DFT results

When the reaction O-H* + Si2H6 → O-SiH2(SiH3)* + H2 on amorphous SiO2 with 4.1 OH per nm² (1.45 nm² cell) is calculated with rev-vdW-DF2//r2SCAN+rVV10 (remark: r2SCAN+rVV10 missed its lab check on barriers; one patch of a glass that a learned potential made; the slab has a lower form), the ΔE‡ (from the adsorbed state) is 1.55 eV and the transition-state energy referenced to the reactants at infinite separation is 1.04 eV.

We ran r2SCAN+rVV10 on the etch step (*Si)SiF3 → *SiF + SiF2(g) (SiF2 leaving; once the site has reacted with 2 HF) on Si(111) covered by 1 ML H (one per top Si atom) (1.15 nm² surface cell) (remark: this method missed its lab check on barriers) and found that its energy barrier is 2.44 eV and its reverse activation energy from the adsorbed products is 0.66 eV.